First-principles data

Calculations on LaSbS2F2 [Pmn21] with DD-r²SCANH yield a calculated Eg^dir of 3.037 eV.